First-principles data

clean Ru(0001) surface, reaction Hf(MeCp)2Me2 → HfC7H10* + C6H7* + CH3* (in which further bonds part too; Hf(MeCp)2Me2 = dimethylbis(methylcyclopentadienyl)hafnium), 1.57 nm² of surface per supercell by rev-vdW-DF2//r2SCAN+rVV10 (remark: r2SCAN+rVV10 missed its lab check on barriers; a higher saddle may lie on the way; a lower path may exist; other bonds change too; the saddle may be that of another motion) → apparent activation energy relative to the separated reactants -2.35 eV
a-HfO<sub>2</sub> with a surface OH coverage of 6.7 per nm², reaction O-H* + Y(MeCp)3 → O-Y(MeCp)2* + MeCpH (Y(MeCp)3 = tris(methylcyclopentadienyl)yttrium), 1.19 nm² of surface per supercell by HSE06-D3(BJ)//r2SCAN+rVV10 (remark: r2SCAN+rVV10 missed its lab check on barriers; a lower path may exist; one patch of a glass that a learned potential made) → apparent activation energy relative to the separated reactants -1.04 eV
clean W(110) surface, reaction Si(OH)(OtBu)3 → Si(OtBu)3* + OH* (Si(OH)(OtBu)3 = tris(tert-butoxy)(hydroxy)silane) at a full inhibitor layer of (dimethylamino)trimethylsilane (bound by SiMe3(NMe2) → SiC5H14N* + ½ H2; 2.0 per nm²), less one molecule per cell,, 1.48 nm² of surface per supercell by optB88-vdW//r2SCAN+rVV10 (remark: not checked against measurements) → apparent activation energy relative to the separated reactants -0.04 eV, surface reaction barrier starting from the adsorbed state 1.63 eV, transition-state destabilization by the inhibitor (positive if raised), inhibited minus uninhibited surface at their respective best sites 1.54 eV, E(adsorbed products) − E(separated reactants) -1.07 eV
bare TiN(100), reaction MoO2Cl2 → MoO2Cl* + Cl* at a full inhibitor layer of methanesulfonic acid (bound by MeSO3H → CH3SO3* + ½ H2; 5.6 per nm²), 1.78 nm² cell by r2SCAN+rVV10 (remark: not checked against measurements; from a constrained structure, not a true saddle; its electronic state is in doubt) → apparent activation energy relative to the separated reactants 4.43 eV, surface reaction barrier starting from the adsorbed state 4.88 eV, transition-state destabilization by the inhibitor (positive if raised), inhibited minus uninhibited surface at their respective best sites 8.39 eV
Co native oxide surface model: wurtzite CoO(0001), 5.7 OH/nm², all bridging, reaction O-H* + MoO2Cl2 → O-MoO2Cl* + HCl at a full inhibitor layer of butanethiol (bound by BuSH + OH* → C4H9S* + H2O; 5.7 per nm²), less one molecule per cell,, 1.40 nm² of surface per supercell by HSE06-D3(BJ)//r2SCAN+rVV10 (remark: not checked against measurements; from a constrained structure, not a true saddle; its electronic state is in doubt; the top may be a constrained point on the way into the layer) → apparent activation energy relative to the separated reactants -0.11 eV, transition-state destabilization by the inhibitor (positive if raised), inhibited minus uninhibited surface at their respective best sites 1.42 eV
clean Cu(111) surface, reaction SiH3(NSi2H6) → SiH3* + NSi2H6* at a full inhibitor layer of butanethiol (bound by BuSH → C4H9S* + ½ H2; 6.1 per nm²), less one molecule per cell,, 1.48 nm² of surface per supercell by optB88-vdW//r2SCAN+rVV10 (remark: not checked against measurements; from a constrained structure, not a true saddle; the inhibitors move aside, over an unknown barrier) → apparent activation energy relative to the separated reactants 2.09 eV, surface reaction barrier starting from the adsorbed state 2.73 eV, transition-state destabilization by the inhibitor (positive if raised), inhibited minus uninhibited surface at their respective best sites 1.51 eV
amorphous Si3N4 with 4.3 NH2 and 4.3 NH per nm², reaction N-H* + Hf(NMe2)4 → N-Hf(NMe2)3* + HNMe2 (Hf(NMe2)4 = tetrakis(dimethylamido)hafnium) at a full inhibitor layer of phenol (bound by phenol → C6H5O* + H*; 1.7 per nm²), less one molecule per cell,, 1.16 nm² cell by rev-vdW-DF2//r2SCAN+rVV10 (remark: not checked against measurements; its edge-sharing tetrahedra may be unusually reactive; one patch of a glass that a learned potential made; the slab has a lower form) → apparent activation energy relative to the separated reactants -0.50 eV, surface reaction barrier starting from the adsorbed state 0.43 eV, transition-state destabilization by the inhibitor (positive if raised), inhibited minus uninhibited surface at their respective best sites 0.13 eV, E(adsorbed products) − E(separated reactants) -1.04 eV, reaction energy from the separated reactants to the separated products -0.99 eV
amorphous MoO3 with 4.1 OH per nm² (a model of molybdenum's native oxide), carrying the product of Ru(PhEt)(Et-chd) → Ru(PhEt)* + Et-chd, reaction Ru(PhEt)* + H2 → Ru(H2)* + PhEt, 1.46 nm² of surface per supercell by HSE06-D3(BJ)//r2SCAN+rVV10 (remark: not checked against measurements; a lower path may exist; from a constrained structure, not a true saddle; its electronic state is in doubt; one patch of a glass that a learned potential made; the precursor's own reaction is doubtful) → apparent activation energy relative to the separated reactants 0.42 eV